Computed values

When a Zn atom (neighbours O at 1.97, 2.00 and 2.00 Å; H at 1.57 Å; nearest metal Ga at 2.70 Å; 1.57 Å from the defect) at an O vacancy holding one H (charge -1; as H on metal; the missing O was bonded to 1 Ga and 3 Zn; nearest metals Zn at 1.7 Å, Ga at 1.7 Å, Zn at 1.8 Å, Zn at 2.1 Å and Zn at 3.7 Å) in amorphous gallium-zinc oxide (1:1 Ga:Zn) is calculated with LAK on r2SCAN geometries (remark: such values missed their lab check; a learned potential made the glass; it may ionize in a larger cell; metals trap two of the electrons), the zinc-67 quadrupolar coupling C_Q is 31.2 MHz and the EFG asymmetry parameter η is 0.70.
We ran HSE06 on r2SCAN geometries on a Zn atom (bonded to 4 O; 3.48 Å from the defect) at an O vacancy (charge +2; the missing O was bonded to 2 In and 2 Zn; nearest metals In at 2.4 Å, In at 2.4 Å, Zn at 2.6 Å, Zn at 3.4 Å and Zn at 3.5 Å) in a-In–Ga–Zn–O with cation ratio In:Ga:Zn = 2:1:3 (remark: such values missed their lab check; a learned potential made the glass) and found that its zinc-67 quadrupolar coupling C_Q is 27.7 MHz.
We ran HSE06 on r2SCAN geometries on a Zn atom (bonded to 4 O; 3.73 Å from the defect) at interstitial H (charge -1; as H on metal; nearest metals Zn at 1.7 Å, Zn at 1.7 Å, Zn at 2.6 Å, Zn at 2.7 Å and Zn at 2.9 Å) in amorphous indium-zinc oxide (1:2 In:Zn) (remark: such values missed their lab check; a learned potential made the glass; usually not the lowest form at this charge; includes a lasting rearrangement of the glass) and found that its zinc-67 quadrupolar coupling C_Q is -14.0 MHz.
We ran HSE06 on r2SCAN geometries on a Zn atom (bonded to 4 O; 2.28 Å from the defect) at interstitial H (charge +1; as a hydroxyl; nearest metals Zn at 2.3 Å, Ga at 2.4 Å, Zn at 2.8 Å, Ga at 3.0 Å and Ga at 3.1 Å) in amorphous gallium-zinc oxide (2:1 Ga:Zn) (remark: such values missed their lab check; a learned potential made the glass; the sign means little, as η is near 1) and found that its zinc-67 quadrupolar coupling C_Q is -29.2 MHz.